Computed values

We ran rev-vdW-DF2 on the reaction Ru(CH2CHCHCH2)(PhEt)* → Ru(CH2CHCHCH)(PhEt)* + H* on Ru(0001) precovered with 7.5 NH per nm² (1.59 nm² cell, PhEt: ethylbenzene) and found that its C-H bond length in the transition state (breaking bond) is 1.53 Å, its transition-state imaginary-mode wavenumber with immobile slab atoms, sign dropped is 916 cm^-1, its total net Bader charge of the adsorbed species in the TS geometry is -0.49 e and its zero-point vibrational energy correction to the forward reaction barrier is -0.19 eV.
When the reaction O-H* + HfCl4 → O-HfCl3* + HCl at a full inhibitor layer of butylphosphonic acid (bound by BuPO3H2 + OH* → PC4H10O3* + H2O; 5.4 per nm²), less one molecule per cell, on a-Al₂O₃ with an OH site density of 7.2 sites/nm² (1.11 nm² surface unit cell) is calculated with r2SCAN+rVV10 (remark: not checked against measurements; one patch of a glass that a learned potential made; the reference layer relaxed to a lower form; the slab has a lower form), the reaction energy from the separated reactants to the separated products is 0.22 eV.
When the removal of CO from gaseous AuCl(CO) to leave AuCl is calculated with PBE0-D3(BJ)//ωB97X-D3(BJ) (remark: not checked against measurements), the bond dissociation energy at 0 K is 2.46 eV.
When Cl substituting for Si at the metastable form of the coincidence interface of Si-terminated NiSi2(111) with O-terminated α-quartz SiO2(0001) (one solute per 0.88 nm² of interface, lattice-matched at 7:4 surface cells with a 19.1° twist, mismatch strain of 2.4% and 2.4% taken up by SiO₂) is calculated with GGA-PBEsol (remark: the same calculation in r2SCAN missed its lab check; an idealized interface, with no sites tried inside the SiO2; the partner has distorted; the clean interface may be only metastable; the conductor would break within itself first; the fracture surfaces are metastable; the bare oxygen-rich face may have a lower form), the solute-induced change in the work of separation per solute atom in the Rice-Wang model, solute on the NiSi₂ side after fracture (negative = embrittling) is -1.65 eV.
When a substitutional Os impurity at the Hf site (Os_Hf) in monoclinic HfO₂ (lowest-energy configuration for each charge state) is calculated with DD-r2SCAN (remark: the supercell may bias an open shell's anisotropy; not checked against measurements), the slope of defect formation energy vs. (001) biaxial tensile strain, charge state +1, Fermi level at VBM is 141 meV/% and the linear coefficient of E_f(ε) for uniaxial stress in the [100] direction, ε > 0 in tension, charge state +1, ε_F at the VBM is 44 meV/%.
When the gas-phase dissociative ionization e⁻ + TeMe(CF3) → TeMe + CF3⁺ + 2 e⁻ is calculated with B2GP-PLYP-D3(BJ)//ωB97X-D3(BJ) (remark: not checked against measurements), the thermochemical threshold at 0 K is 11.23 eV.
When a Zn atom (bonded to 4 O; 3.26 Å from the defect) at interstitial H (charge -1; as H on metal; nearest metals Ga at 1.5 Å, Ga at 2.7 Å, In at 2.8 Å, Ga at 3.0 Å and Ga at 3.0 Å) in amorphous oxide with a metal composition of In:Ga:Zn = 1:2:1 is calculated with HSE06 on r2SCAN geometries (remark: such values missed their lab check; a learned potential made the glass; usually not the lowest form at this charge; includes a lasting rearrangement of the glass), the C_Q(⁶⁷Zn) is 9.9 MHz.
When a recoiling Si atom in SiGe [F-43m] (bonded to 4 Ge, 144-atom cell at 0 K, kicked about 3° off [-1-1-1], 68° from pointing at a bonded neighbour, on a line that passes 2.1 Å from the Ge atom 4.1 Å ahead, one trajectory after a recoil of 9.95 eV) is calculated with r2SCAN molecular dynamics, the E_kin of the PKA at 4.04 fs is 9.43 eV, the E_kin of the PKA at 5.44 fs is 9.11 eV, the E_kin of the PKA at 8.31 fs is 8.40 eV, the E_kin of the PKA at 11.31 fs is 7.74 eV, the E_kin of the PKA at 17.65 fs is 6.73 eV and the E_kin of the PKA at 24.44 fs is 5.79 eV.
We ran B2GP-PLYP-D3(BJ)//ωB97X-D3(BJ) on the gas-phase dissociative electron attachment e⁻ + SnCl4(NCMe) → SnCl3(NCMe) + Cl⁻ (NCMe: acetonitrile) (remark: not checked against measurements) and found that its thermochemical threshold at 0 K is -0.10 eV.
We ran ωB97M-V/SMD//B3LYP-D4 with 12 explicit outer waters and a learned potential's vibrations on the aqueous conversion of [Hf(C5H7O2)(OH)(H2O)4]²⁺ (capped trigonal prismatic, singlet, ligand bound by 2 carbonyl O) to [Hf(C5H7O2)(OH)(H2O)5]²⁺ (dodecahedral, singlet, ligand bound by 2 carbonyl O) (balanced by liquid water; ligand, in any protonation state: acetylacetonate) (remark: not checked against measurements; unsure by about 10 kJ/mol) and found that its ΔG⦵ at 25 °C is 6.0 kJ mol⁻¹.
When an O atom (of a hydroxyl; neighbours Ga at 1.86 Å (which has 4 O), In at 2.19 Å (6 O); H at 0.992 Å; 0.99 Å from the defect) at an O vacancy holding two H (charge +2; as one H on metal and a hydroxyl; the missing O was bonded to 1 In and 2 Ga; nearest metals Ga at 1.7 Å, Ga at 2.2 Å, In at 2.4 Å, In at 3.2 Å and Ga at 3.4 Å) in amorphous In-Ga oxide (In:Ga = 3:1) is calculated with LAK ΔSCF on r2SCAN geometries (remark: a learned potential made the glass; includes a lasting rearrangement of the glass; without the cell's charged background, about 0.2 eV higher per unit of positive charge), the ΔBE(O 1s) relative to the O mean in the defect-free film is 1.85 eV.
We ran HSE06-D3(BJ)//r2SCAN+rVV10 on the reaction InBr* + F* + SiBr4(g) → InBr2* + SiFBr3(g) at a top In atom (originally bonded to 6 F) on (011̄2) InF₃ (surface unit cell of 1.17 nm²) (remark: not checked against measurements; a state may be metastable) and found that its ΔE_uptake of the ligand is -0.61 eV.
We ran RPBE + dilute-defect thermodynamics on Al3Zr [I4/mmm] (0.2 at.% excess Zr, D023 structure) (remark: the same calculation in r2SCAN missed its lab check on diffusion in compounds; a lower path may exist) and found that its Arrhenius activation energy of D_⊥c for the Al antisite-vacancy pair at 300 °C, including defect formation and migration is 8.80 eV and its effective activation energy for divacancy-mediated diffusion in the basal plane at 300 °C (formation + migration) is 5.47 eV.
When P42/nmc tetragonal ZrO₂ containing 6.25% yttrium and 6.25% tantalum on the metal sites (stress-free, Zr₂₈Y₂Ta₂O₆₄ SQS supercell, one configuration) is calculated with GGA-PBEsol (remark: the same calculation in r2SCAN+rVV10 missed its lab check), the mean static k value at fixed strain is 52.2, the smallest principal static relative permittivity, strain-clamped is 22.3, the intermediate principal component of the static permittivity tensor (clamped) is 57.9 and the greatest principal value of the static relative permittivity tensor at zero strain change is 76.3.
When the reaction Al(C2H5)2(CH3)* → Al(C2H5)(CH3)* + C2H5* on Al-terminated Al3Ta(110) is calculated with harmonic transition-state theory on optB88-vdW//rev-vdW-DF2 (remark: the same calculation in rev-vdW-DF2 missed its lab check on barriers), the lg(k_fwd/s⁻¹) at 200 °C is 10.8, the lg(k_fwd/s⁻¹) at 300 °C is 11.2, the lg(k_fwd/s⁻¹) at 400 °C is 11.5, the log₁₀(k_−1/s⁻¹), reverse step, per site with θ = 1 for each reacting adsorbate, T = 300 °C is 10.0 and the reactive sticking coefficient at 300 °C (log10) is 0.0.
When a Si vacancy near the interface of pseudomorphic Si₀.₅Ge₀.₅ on Si(001) (in the Si₀.₅Ge₀.₅, 7.7 Å away from interface 1, site bonded to 2 germanium and 2 silicon atoms) is calculated with TASK (remark: one site in one model; the same calculation in HSE06 missed its lab check), the effective electron correlation energy, U_eff, of the defect in charge state -1 is 0.28 eV.
When splitting of chemisorbed SiClCH₃ into adsorbed SiCH₃ and a chlorine adatom on Si-terminated NbSi₂(101̄2) is calculated with harmonic transition-state theory on RPBE//rev-vdW-DF2 (remark: only an estimate, as no saddle converged), the lg(k_fwd/s⁻¹) at 200 °C is 8.4, the lg(k_fwd/s⁻¹) at 300 °C is 9.1, the lg(k_fwd/s⁻¹) at 400 °C is 9.6 and the log₁₀(k_−1/s⁻¹), reverse step, per site with θ = 1 for each reacting adsorbate, T = 300 °C is 3.3.
When interstitial Cl in cubic BAs [F-43m] is calculated with DD-RSH-CAM (remark: a lower state may be missing; this method missed its lab check), the (+/0) defect level above the top of the valence band is 1.03 eV and the (+/0) defect level below the bottom of the conduction band is 0.76 eV.
We ran r2SCAN meta-GGA on an extra Cd atom in amorphous Al2O3 (charge +1, mean over cells' lowest sites) (remark: this method missed its lab check; a learned potential made the glass) and found that its shortest interatomic distance from Cd is 2.28 Å.
When a substitutional Rh impurity at the La site (Rh_La) in A-type La₂O₃ is calculated with r2SCAN meta-GGA (remark: the spin is unsure), the N_unpaired (q = +5) is 3, the N_unpaired (q = +3) is 3, the N_unpaired (q = +2) is 2, the N_unpaired (q = +1) is 3, the N_unpaired (q = 0) is 2 and the N_unpaired (q = -1) is 1.
We ran r2SCAN+rVV10 with HSE06 band edges on P in an interstitial position (Pᵢ) in monoclinic As₂Se₃ (remark: a lower state may be missing; a charge may not be stable; a further charge may be stable) and found that its lowest stable defect charge state is -3 e.
We ran r2SCAN+rVV10 on In(CH3)3 on bare Pt(111) (coverage 0.94 per nm², reacted: split into InCH3 (on Pt) and 2 × CH3 (on Pt), 2 In-C bonds opened) and found that its nonlocal correlation contribution to the adsorption energy (dispersion) is -0.64 eV.
When the aqueous reaction HF + Si(OH)(OSiH3)3 → SiF(OSiH3)3 + H2O (undissociated molecules at 1 mol/L in pure water, no explicit solvent) is calculated with DLPNO-CCSD(T)/CBS//B3LYP-D4 plus ωB97M-V/SMD solvation (remark: checked against only a few measurements; the continuum hydrates HF too weakly), the reaction free energy at 25 °C is -33.7 kJ mol⁻¹.
We ran HSE06 hybrid DFT on a substitutional P impurity at the Zr site (P_Zr) in PbZrO₃ (lead zirconium oxide) [Pbam, No. 55] and found that its shortest P–O bond length, q = +1 is 1.53 Å, its Δr(P) from the lattice site, q = +1 is 0.78 Å, its shortest P–O bond length, q = -1 is 1.59 Å and its Δr(P) from the lattice site, q = -1 is 0.66 Å.
When the second transition state in the aqueous cleavage of the Si-O bond of SiF2-O in the ring SiF2O(SiH2O) (a cluster model of strained SiO2) by HF (3 further explicit waters, etchant at 1 mol/L, associative path; at this point: Si-F forms and 2 H transfers) is calculated with B3LYP-D4/C-PCM, the length of the Si–O bond to the leaving group is 1.740 Å, the imaginary frequency magnitude is 254 cm^-1, the forming Si–F bond distance is 2.148 Å and the ∠(incoming group···central atom–leaving group) is 86 °.
We ran ωB97X-D3(BJ) on gaseous ZnEt2(py)⁻ (doublet, anion of: diethyl(pyridine)zinc) and found that its zero-point energy E_ZP is 5.844 eV.
When dissociative ionization of gaseous ScH₂(OH) into ScH(OH) + H⁺ + 2 e⁻ by electron impact is calculated with PBE0-D3(BJ)//ωB97X-D3(BJ) (remark: not checked against measurements), the thermochemical threshold at 0 K is 16.55 eV.
When H interstitial in amorphous In-Ga-Zn-O (In:Ga:Zn = 1:1:4) (site average) is calculated with HISS (remark: a learned potential made the glass; not checked against measurements), the level depth E_C − ε(+1/-1) with charge -1 limited to the hydride form is -0.45 eV.
When one Xe atom in a-C:H with a hydrogen content of 36 at.% (simulation cell C₉₆H₅₄) (site of lowest insertion energy in one supercell, nearest atom of the unperturbed glass 2.94 Å from its center, tightest contact Xe–H 2.96 Å, thermal motion neglected) is calculated with r2SCAN+rVV10 (remark: the glass is a bond-switching model), the Bader charge on Xe is 0.03 e, the Δr_max of the host atoms is 0.03 Å and the glass strain energy is 0.00 eV.
When Fe in an interstitial position (Feᵢ) in wurtzite InN is calculated with DD-RSH-CAM (remark: an unsure finite-size correction; a lower state may be missing; a charge may not be stable; this method missed its lab check on levels), the zero-phonon line for electron capture in charge state +3 is 0.43 eV, the reorganisation energy λ for electron capture by a centre of charge +3 is 0.46 eV, the mean phonon energy ħω for electron capture at q = +3 is 62 meV, the lower limit on the Huang–Rhys factor for electron capture by a center of charge +3 is 7.4 and the classical ΔE_b for nonradiative electron capture at charge +3 is 0.00 eV.
We ran rev-vdW-DF2//r2SCAN+rVV10 on the reaction O-H* + Hf(NEtMe)4 → O-Hf(NEtMe)3* + HNEtMe (Hf(NEtMe)4 = tetrakis(ethylmethylamido)hafnium) at a full inhibitor layer of bis(dimethylamino)dimethylsilane (bound by SiMe2(NMe2)2 + H* → SiC4H12N* + C2H7N; 2.1 per nm²) on a-SiO₂ with an OH site density of 4.1 sites/nm² (1.45 nm² surface unit cell) (remark: not checked against measurements; from a constrained structure, not a true saddle; one patch of a glass that a learned potential made; the slab has a lower form) and found that its ΔE‡ relative to the separated reactants is 0.23 eV and its energy barrier with respect to the adsorbed state is 0.96 eV.
When SrTiO₃ with the perovskite structure ((110) film, -0.5% biaxial epitaxial strain, Cm phase, a_pc ≤ b_pc) is calculated with r2SCAN+rVV10 (remark: not checked against measurements; functionals disagree on whether it's polar; its symmetry isn't settled; omits the quantum motion that keeps real SrTiO3 non-polar), the avg. Ti polar shift ∥ a is 0.021 Å, the polar displacement parallel to b averaged over titanium sites is 0.022 Å and the average polar displacement of Ti along c is 0.000 Å.